## the reaction MoH2(Cp)* → MoH(Cp)* + H* on Mo(321)
harmonic transition-state theory on r2SCAN+rVV10//rev-vdW-DF2 results
remark: the same calculation in rev-vdW-DF2 missed its lab check on barriers; the barrier may be far too high, as the path may not begin at the reactant's lowest pose
log₁₀ of the forward rate constant k$_f$ (s⁻¹) at 200 °C: 8.1
log₁₀ of the forward rate constant k$_f$ (s⁻¹) at 300 °C: 9.2
log₁₀ of the forward rate constant k$_f$ (s⁻¹) at 400 °C: 10.0
base-10 logarithm of the per-site reverse rate constant in s⁻¹ at 300 °C and unit coverages: 7.4

## surface reaction CH$_2$CHC(O)CHCCHC_ads → CHCHC(O)CHCCHC_ads + H_ads on single-crystal Ru(0001)
harmonic transition-state theory on optB88-vdW//rev-vdW-DF2 results
remark: the same calculation in rev-vdW-DF2 missed its lab check on barriers
log₁₀ of the forward rate constant k$_f$ (s⁻¹) at 200 °C: 9.5
log₁₀ of the forward rate constant k$_f$ (s⁻¹) at 300 °C: 10.1
log₁₀ of the forward rate constant k$_f$ (s⁻¹) at 400 °C: 10.6
base-10 logarithm of the per-site reverse rate constant in s⁻¹ at 300 °C and unit coverages: 7.7